First-principles data

- Pd₂In₃Sn in C2/m: DFT-r2SCAN volume 21.2 Å³ per atom
- Eu₂Ni₃Sb₄ in P4̄m2: DFT-r2SCAN volume 22.3 Å³ per atom
- BaGdPt2 in Pmmn: DFT-r2SCAN volume 26.3 Å³ per atom
- Bi₅NbO₈(AsO₄)₂ in P2: r2SCAN+rVV10 volume 13.2 Å³ per atom
- YPdGe₂ in Immm: DFT-r2SCAN volume 19.3 Å³ per atom
- YRhSb in Pnma: DFT-r2SCAN volume 21.2 Å³ per atom
- PbGeS₂ in P1: r2SCAN+rVV10 volume 24.1 Å³ per atom
- Ru6SiP2 in P-62m: DFT-r2SCAN volume 13.3 Å³ per atom
- CdClF in P4/nmm: r2SCAN+D4 volume 16.7 Å³ per atom
- Sr2PdAs in Pmmn: DFT-r2SCAN volume 28.2 Å³ per atom
- BaOsSi in P4/nmm: DFT-PBE volume 28.9 Å³ per atom
- VNi5 in C2/m: DFT-r2SCAN volume 10.8 Å³ per atom